Relaxed structures from a DFT study of interstitial H at the In core of the perfect 60° dislocation in InP (F-43m)

They can include metastable forms and reference structures, such as a clean host or a free molecule. Learned potentials proposed many of the starting structures, and made any amorphous part.

The defect in the dipole's cell (HIn288P288, charge -1), relaxed in r2SCAN:
577
Lattice="19.6787 -20.5315 -0.9592 23.5939 20.5315 0.4259 0 0 16.707" pbc="T T T"
P 25.736 -0.455 -0.314
P 23.929 -3.84 -0.058
In 19.048 -2.97 -0.064
In 26.339 -2.97 -0.055
P 16.707 -3.877 0.041
P 21.707 -7.251 0.126
P 29.086 -7.179 0.138
In 24.113 -6.399 0.092
P 31.568 -3.55 0.082
P 21.511 -17.525 0.206
In 23.969 -16.651 0.202
P 24.133 -14.083 0.223
In 26.58 -13.249 0.23
P 26.639 -10.662 0.193
In 21.772 -9.811 0.201
In 29.074 -9.791 0.218
In 16.903 -6.416 0.208
In 31.512 -6.201 0.188
P 11.419 -0.627 0.238
In 16.792 -16.681 0.262
P 16.942 -14.125 0.336
In 19.335 -13.238 0.261
P 19.373 -10.681 0.261
In 14.617 -9.846 0.398
P 14.547 -7.316 0.409
In 34.199 -2.865 0.384
P 12.24 -10.71 0.536
In 12.059 -3.08 0.454
In 9.822 -6.611 0.643
P 42.141 -0.46 0.567
P 34.959 -0.381 0.592
In 37.435 0.44 0.567
P 7.407 -7.325 0.77
P 9.8 -4.122 0.801
P 37.989 2.958 0.761
In 5.354 -2.927 0.931
In 33.448 4.067 0.937
In 35.85 7.304 0.887
P 33.434 6.576 1.008
P 6.045 -0.442 1.138
In 1.317 0.473 1.098
In 31.013 10.688 1.113
In 8.574 0.391 1.163
P 9.212 2.906 1.194
P 31.076 3.242 1.156
In 28.644 7.385 1.225
P 28.607 9.906 1.234
In 11.793 3.615 1.28
P 11.77 6.262 1.257
P 26.3 6.438 1.333
In 14.184 7.219 1.323
P 14.203 9.835 1.257
P 21.481 9.817 1.347
In 16.64 10.682 1.323
In 23.88 10.697 1.317
P 16.721 13.265 1.315
P 23.947 13.254 1.346
In 26.339 14.16 1.303
In 26.435 3.892 1.402
P 19.111 6.393 1.389
In 21.515 7.255 1.383
In 19.167 14.101 1.36
P 19.398 16.662 1.417
P 26.541 16.709 1.392
In 21.855 17.553 1.429
P 14.918 -0.552 1.47
P 16.852 2.96 1.45
P 24.095 2.969 1.499
In 19.26 3.828 1.485
In 17.258 0.408 1.637
P 22.149 -0.457 1.738
P 29.305 -0.406 1.739
In 24.513 0.435 1.737
P 20.278 -3.845 2.045
In 22.66 -2.982 2.005
In 31.411 0.878 1.966
P 27.676 -3.791 2.071
In 15.497 -3.002 2.111
In 30.119 -2.876 2.114
P 25.371 -7.235 2.193
In 20.483 -6.396 2.208
In 27.793 -6.367 2.209
P 17.927 -17.565 2.342
In 20.346 -16.654 2.3
P 20.517 -14.095 2.344
In 22.934 -13.226 2.312
P 22.987 -10.66 2.29
P 30.274 -10.715 2.319
In 25.409 -9.809 2.274
P 18.105 -7.273 2.297
P 32.725 -7.15 2.299
In 15.795 -13.235 2.435
In 18.183 -9.82 2.354
In 35.199 -6.376 2.439
P 15.802 -10.695 2.475
In 13.357 -6.478 2.512
P 13.218 -3.957 2.521
P 35.39 -3.8 2.476
In 37.906 -2.982 2.549
In 11.044 -9.908 2.642
P 38.555 -0.474 2.649
P 11.011 -7.399 2.713
In 41.009 0.436 2.655
In 34.036 0.675 2.756
In 6.281 -6.436 2.877
In 8.771 -3.169 2.918
In 36.934 3.917 2.865
P 6.369 -3.901 3.001
P 34.545 3.158 3.011
P 37.004 6.447 2.963
In 32.254 7.372 3.118
P 2.458 -0.422 3.175
In 4.923 0.471 3.218
P 5.478 3.002 3.247
P 32.214 9.888 3.186
P 9.522 -0.727 3.284
In 7.988 3.805 3.277
In 29.915 4.066 3.263
P 8.102 6.39 3.282
P 29.857 6.577 3.293
In 10.566 7.197 3.333
In 27.436 10.742 3.336
In 13.001 10.758 3.33
In 13.553 0.262 3.432
P 13.133 2.846 3.391
P 15.446 6.376 3.429
In 25.106 7.289 3.424
P 17.857 9.813 3.416
P 25.06 9.84 3.404
In 20.277 10.67 3.434
P 20.36 13.235 3.445
P 27.473 13.279 3.383
In 22.776 14.118 3.44
P 27.641 3.024 3.492
In 15.549 3.788 3.506
P 22.727 6.403 3.479
In 17.87 7.238 3.467
P 23.008 16.674 3.508
In 25.427 17.598 3.489
P 20.509 2.973 3.595
In 22.89 3.847 3.574
P 18.535 -0.453 3.77
In 20.907 0.429 3.79
In 28.086 0.513 3.799
P 25.763 -0.458 3.854
P 23.932 -3.838 4.119
In 19.048 -2.97 4.113
In 26.345 -2.977 4.127
P 16.707 -3.878 4.218
P 21.709 -7.249 4.302
P 29.088 -7.179 4.315
In 24.115 -6.398 4.27
P 31.575 -3.557 4.266
P 21.517 -17.523 4.38
In 16.797 -16.678 4.441
In 23.973 -16.649 4.376
P 24.136 -14.082 4.399
In 19.338 -13.236 4.438
In 26.581 -13.248 4.406
P 19.375 -10.679 4.438
P 26.64 -10.661 4.369
In 21.773 -9.809 4.377
In 29.075 -9.791 4.394
In 16.902 -6.416 4.385
In 31.516 -6.211 4.366
P 11.418 -0.628 4.416
P 16.944 -14.122 4.513
In 14.616 -9.848 4.575
P 14.547 -7.317 4.587
In 12.058 -3.082 4.631
In 34.209 -2.883 4.56
P 12.238 -10.713 4.714
P 42.168 -0.465 4.72
In 9.821 -6.614 4.82
P 35.012 -0.408 4.802
In 37.484 0.439 4.757
P 7.406 -7.328 4.947
P 37.993 2.963 4.944
P 9.798 -4.125 4.978
In 5.352 -2.925 5.107
In 33.444 4.053 5.134
In 35.849 7.301 5.069
P 33.435 6.564 5.19
P 6.039 -0.44 5.316
In 8.57 0.391 5.34
In 1.336 0.475 5.264
P 31.085 3.19 5.333
In 31.011 10.685 5.292
P 9.21 2.906 5.37
P 11.769 6.261 5.434
In 28.656 7.356 5.398
P 14.203 9.833 5.434
P 28.611 9.883 5.407
In 11.792 3.614 5.457
P 26.304 6.428 5.507
In 14.184 7.217 5.5
P 21.478 9.819 5.525
In 16.641 10.675 5.498
In 23.876 10.7 5.497
P 16.724 13.256 5.487
P 23.944 13.258 5.525
In 19.169 14.098 5.534
In 26.336 14.166 5.481
P 14.916 -0.553 5.646
P 16.85 2.96 5.627
In 26.453 3.881 5.581
P 19.108 6.394 5.567
In 21.512 7.257 5.562
P 19.404 16.659 5.589
P 26.538 16.714 5.57
In 21.861 17.551 5.603
P 24.106 2.967 5.672
In 19.257 3.829 5.663
In 17.255 0.408 5.814
P 22.16 -0.456 5.909
P 29.332 -0.407 5.921
In 24.527 0.433 5.909
P 20.279 -3.844 6.221
In 22.661 -2.982 6.183
In 31.454 0.845 6.237
P 27.68 -3.793 6.252
In 15.496 -3.002 6.288
In 30.125 -2.881 6.299
P 25.372 -7.235 6.37
In 20.483 -6.395 6.384
In 27.796 -6.368 6.388
P 17.942 -17.558 6.517
In 20.357 -16.65 6.475
P 20.522 -14.092 6.52
In 22.938 -13.224 6.488
P 22.989 -10.658 6.467
P 30.273 -10.716 6.496
In 18.183 -9.819 6.531
In 25.411 -9.808 6.451
P 18.105 -7.272 6.473
P 32.725 -7.156 6.478
In 15.796 -13.235 6.614
In 35.202 -6.394 6.612
P 35.404 -3.824 6.642
P 15.802 -10.695 6.652
In 13.356 -6.48 6.689
P 13.217 -3.959 6.698
In 37.918 -2.989 6.724
In 11.042 -9.911 6.82
P 38.645 -0.496 6.797
In 41.072 0.439 6.816
P 11.01 -7.402 6.89
In 34.105 0.663 6.963
In 6.28 -6.436 7.053
In 8.77 -3.17 7.095
In 36.933 3.919 7.051
P 37.005 6.448 7.143
P 6.368 -3.9 7.177
P 34.545 3.158 7.209
In 32.25 7.368 7.298
P 2.449 -0.417 7.359
In 4.917 0.471 7.398
P 5.477 3.002 7.424
P 32.212 9.884 7.363
P 9.521 -0.727 7.46
In 7.987 3.804 7.454
In 29.939 4.028 7.467
P 8.101 6.39 7.459
P 29.862 6.546 7.467
In 10.565 7.195 7.509
In 27.435 10.74 7.501
In 13 10.754 7.508
In 13.553 0.262 7.61
P 13.133 2.846 7.568
P 15.445 6.376 7.607
In 17.869 7.239 7.646
In 25.108 7.283 7.597
P 17.855 9.815 7.596
P 25.06 9.836 7.578
In 20.275 10.673 7.613
P 20.356 13.239 7.624
P 27.473 13.277 7.555
In 22.772 14.122 7.62
P 27.649 3.006 7.669
In 15.548 3.788 7.683
In 22.895 3.845 7.747
P 22.727 6.4 7.652
P 23.005 16.679 7.688
In 25.425 17.602 7.669
P 20.512 2.972 7.769
P 18.535 -0.453 7.943
P 25.76 -0.464 8.027
In 20.909 0.428 7.96
In 28.09 0.491 7.984
P 23.93 -3.841 8.296
In 19.047 -2.97 8.289
In 26.344 -2.981 8.308
In 24.114 -6.4 8.447
P 16.706 -3.878 8.394
P 31.583 -3.558 8.445
P 26.64 -10.662 8.546
P 21.708 -7.25 8.479
P 29.089 -7.18 8.494
In 31.517 -6.209 8.545
P 21.516 -17.523 8.56
In 16.809 -16.673 8.618
In 23.973 -16.65 8.555
P 24.136 -14.082 8.577
In 19.342 -13.234 8.615
In 26.581 -13.248 8.583
P 19.376 -10.678 8.615
In 21.774 -9.81 8.554
In 29.076 -9.792 8.571
In 16.901 -6.417 8.562
P 11.417 -0.628 8.593
P 16.95 -14.119 8.689
In 34.229 -2.911 8.728
In 14.614 -9.85 8.752
P 14.546 -7.319 8.763
In 12.058 -3.081 8.807
P 12.236 -10.716 8.891
P 35.206 -0.492 8.89
P 42.155 -0.457 8.922
In 37.613 0.434 8.903
In 9.821 -6.613 8.997
P 7.405 -7.327 9.122
P 38.011 2.968 9.119
P 9.798 -4.124 9.154
In 35.842 7.296 9.249
In 5.351 -2.925 9.284
In 33.407 4.047 9.326
P 33.428 6.56 9.37
P 6.038 -0.44 9.493
In 8.569 0.391 9.517
In 1.327 0.475 9.453
P 9.21 2.906 9.547
In 31.01 10.687 9.467
P 31.066 3.149 9.557
In 11.791 3.614 9.634
P 11.769 6.262 9.611
In 28.65 7.365 9.557
P 14.202 9.834 9.613
P 28.609 9.89 9.573
P 19.11 6.394 9.744
P 26.305 6.42 9.678
In 14.183 7.218 9.678
In 21.514 7.255 9.737
P 21.479 9.818 9.701
In 16.64 10.678 9.679
In 23.878 10.699 9.671
P 16.72 13.26 9.673
P 23.944 13.257 9.7
In 19.165 14.1 9.715
In 26.337 14.163 9.655
P 26.538 16.713 9.746
P 14.918 -0.551 9.822
P 16.852 2.96 9.803
P 24.106 2.965 9.845
In 19.26 3.828 9.838
In 26.458 3.87 9.755
P 19.401 16.662 9.774
In 21.857 17.557 9.784
In 17.259 0.409 9.99
P 22.151 -0.459 10.081
P 29.319 -0.42 10.096
In 24.517 0.429 10.079
In 31.538 0.715 10.296
P 20.276 -3.846 10.397
P 27.671 -3.803 10.43
In 22.659 -2.984 10.359
P 25.368 -7.241 10.547
In 15.497 -3.001 10.464
In 30.112 -2.876 10.468
P 22.986 -10.661 10.644
In 25.408 -9.813 10.628
P 18.104 -7.273 10.65
In 20.482 -6.396 10.561
In 27.79 -6.374 10.566
P 17.938 -17.562 10.699
In 20.353 -16.653 10.656
P 20.52 -14.095 10.698
In 22.936 -13.226 10.666
P 30.273 -10.715 10.673
In 18.182 -9.821 10.707
P 32.722 -7.15 10.661
In 15.795 -13.238 10.789
P 15.801 -10.697 10.828
In 35.197 -6.382 10.8
P 35.392 -3.809 10.843
In 13.357 -6.478 10.865
P 13.218 -3.957 10.874
In 37.906 -2.981 10.903
In 34.193 0.61 10.941
In 11.042 -9.908 10.996
P 38.606 -0.484 11.032
In 41.042 0.437 11.025
P 11.011 -7.399 11.066
In 6.28 -6.435 11.229
In 36.919 3.909 11.225
In 8.771 -3.169 11.271
P 37.006 6.441 11.317
P 6.369 -3.9 11.353
P 34.539 3.12 11.367
P 2.45 -0.419 11.54
In 32.24 7.374 11.473
P 32.213 9.89 11.539
P 9.522 -0.727 11.636
In 4.917 0.471 11.577
P 5.477 3.002 11.602
In 7.987 3.804 11.631
In 29.914 4.072 11.623
P 8.101 6.39 11.636
P 29.843 6.586 11.636
P 13.134 2.846 11.745
In 10.566 7.196 11.687
In 27.438 10.737 11.675
In 12.999 10.759 11.687
P 27.474 13.275 11.73
In 13.555 0.263 11.786
P 27.646 2.998 11.846
P 15.447 6.376 11.783
P 22.73 6.399 11.828
In 17.87 7.239 11.822
In 25.112 7.282 11.769
P 17.856 9.815 11.774
P 25.062 9.835 11.752
In 20.277 10.673 11.79
P 20.357 13.239 11.802
In 22.773 14.121 11.796
In 25.425 17.6 11.846
P 20.512 2.972 11.945
In 15.55 3.788 11.86
In 22.895 3.843 11.92
P 23.004 16.678 11.866
P 18.537 -0.452 12.121
In 20.911 0.428 12.137
In 28.075 0.47 12.146
P 25.735 -0.466 12.198
H 31.546 0.495 12.298
P 23.925 -3.845 12.472
In 19.048 -2.97 12.466
In 26.336 -2.979 12.481
In 24.111 -6.403 12.623
P 16.707 -3.877 12.571
P 31.57 -3.543 12.621
P 21.515 -17.525 12.739
In 23.972 -16.651 12.733
P 26.64 -10.663 12.724
In 21.771 -9.813 12.731
In 29.075 -9.79 12.749
P 21.705 -7.253 12.656
P 29.087 -7.179 12.671
In 16.903 -6.415 12.738
In 31.511 -6.193 12.724
In 16.792 -16.681 12.794
P 24.135 -14.083 12.754
In 19.336 -13.239 12.792
In 26.581 -13.249 12.76
P 19.372 -10.682 12.791
P 11.418 -0.627 12.769
P 16.943 -14.126 12.866
In 14.618 -9.846 12.928
P 14.548 -7.316 12.94
In 34.209 -2.845 12.912
In 12.059 -3.08 12.984
P 12.241 -10.708 13.067
P 42.153 -0.463 13.11
P 34.994 -0.38 13.13
In 37.456 0.427 13.11
In 9.822 -6.612 13.173
P 7.406 -7.324 13.299
P 9.8 -4.123 13.331
P 37.993 2.951 13.293
In 35.85 7.305 13.419
In 5.353 -2.926 13.461
In 33.435 4.056 13.488
P 33.439 6.571 13.536
In 1.325 0.473 13.634
In 31.011 10.69 13.644
P 6.039 -0.441 13.67
In 8.57 0.391 13.693
P 9.211 2.906 13.724
P 31.045 3.322 13.732
In 28.648 7.373 13.741
In 11.792 3.614 13.811
P 11.77 6.262 13.788
P 14.203 9.835 13.789
P 28.608 9.898 13.756
In 23.88 10.698 13.846
In 26.339 14.161 13.831
In 26.448 3.876 13.915
P 19.111 6.394 13.92
P 26.304 6.426 13.856
In 14.184 7.219 13.855
In 21.516 7.255 13.912
P 21.481 9.817 13.877
In 16.64 10.68 13.856
P 16.721 13.262 13.852
P 23.946 13.256 13.876
In 19.166 14.102 13.893
P 26.539 16.71 13.922
P 14.919 -0.551 13.999
P 16.853 2.961 13.98
P 24.101 2.965 14.023
In 19.261 3.828 14.014
P 19.396 16.663 13.952
In 21.853 17.553 13.962
In 31.386 0.841 14.105
In 17.26 0.409 14.167
P 22.152 -0.459 14.263
P 29.236 -0.407 14.309
In 24.519 0.429 14.259
In 22.658 -2.984 14.535
P 20.276 -3.846 14.575
P 27.67 -3.797 14.603
In 15.498 -3.001 14.641
In 30.104 -2.844 14.64
P 25.367 -7.24 14.723
In 20.482 -6.397 14.738
In 27.788 -6.369 14.741
In 20.346 -16.655 14.831
In 22.934 -13.227 14.843
P 22.985 -10.662 14.821
P 30.274 -10.714 14.85
In 25.407 -9.812 14.804
P 18.104 -7.274 14.827
P 32.723 -7.148 14.832
P 17.928 -17.565 14.873
P 20.517 -14.097 14.875
In 18.181 -9.822 14.884
In 15.791 -13.24 14.965
P 15.801 -10.699 15.005
In 13.358 -6.477 15.042
In 35.196 -6.37 14.972
P 35.383 -3.796 15.011
P 13.218 -3.956 15.051
In 37.898 -2.982 15.082
In 11.044 -9.906 15.172
P 11.011 -7.397 15.244
P 38.563 -0.479 15.196
In 41.01 0.436 15.194
In 33.877 0.658 15.251
In 6.282 -6.435 15.406
In 8.772 -3.169 15.448
In 36.917 3.905 15.392
P 6.37 -3.9 15.53
P 34.536 3.124 15.543
P 37.001 6.438 15.491
In 32.248 7.373 15.641
P 2.451 -0.422 15.718
P 32.215 9.89 15.714
P 9.524 -0.727 15.812
In 4.918 0.47 15.754
P 5.477 3.001 15.78
In 7.987 3.804 15.808
In 29.886 4.102 15.813
P 8.101 6.39 15.813
P 29.842 6.61 15.833
P 13.135 2.846 15.921
In 10.566 7.197 15.863
In 25.11 7.284 15.946
P 25.062 9.836 15.93
In 27.437 10.74 15.857
In 12.999 10.761 15.861
P 27.475 13.277 15.909
In 13.556 0.263 15.963
P 27.623 3.035 16.031
In 15.551 3.788 16.036
P 15.447 6.376 15.959
P 22.729 6.4 16.006
In 17.871 7.239 15.998
P 17.858 9.815 15.95
In 20.278 10.672 15.965
P 20.359 13.237 15.978
In 22.775 14.118 15.972
P 23.006 16.675 16.042
In 25.426 17.597 16.022
P 20.511 2.971 16.123
In 22.893 3.845 16.097
P 18.537 -0.453 16.299
In 20.91 0.428 16.317
In 28.055 0.525 16.335
